Computed values

formula, space group, system, expt., theory, remark, total (electronic + ionic) dielectric constant
orthorhombic Rb6TeSe2, Immm, -, -, GGA-PBEsol, -, 6.1
tetragonal InAl2P2Sb, I-4m2, -, -, GGA-PBEsol, doubtful, 12.9
tetragonal InBN2, P-4m2, "biaxially strained by -3% in the (001) plane, cell otherwise fixed", -, GGA-PBEsol, doubtful, 15.5
rhombohedral InScAl2N4, R-3m, -, -, GGA-PBEsol, -, 29.2
tetragonal ordered AlAs0.25Sb0.75, P-4m2, -, -, GGA-PBEsol, doubtful, 13.4
trigonal Mg3P2, P-3m1, -, -, GGA-PBEsol, -, 21.0
tetragonal TiSi2C3, I-4m2, -, -, GGA-PBEsol, doubtful, 16.3
rhombohedral CdZrO3, R-3, -, -, GGA-PBEsol, -, 17.2
ScAlN2, R-3m, +1.12% shear strain between [0001] and [11-20], -, GGA-PBEsol, -, 31.4
cubic Na2Te, Fm-3m, -, -, GGA-PBEsol, -, 7.7
cubic InB3N4, P-43m, -, -, GGA-PBEsol, -, 13.2
rhombohedral ordered Mg0.5Zn0.5Se, R-3m, -, -, GGA-PBEsol, doubtful, 36.0
cubic CdPb3F8, Pm-3m, -, -, GGA-PBEsol, -, 18.9
wurtzite GaN, -, -, static permittivity = 9 (wurtzite), GGA-PBEsol, -, 10.4
cubic Be3HgS4, P-43m, -, -, GGA-PBEsol, -, 9.8
tetragonal CaAgTeF, P4/nmm, -, -, GGA-PBEsol, -, 17.0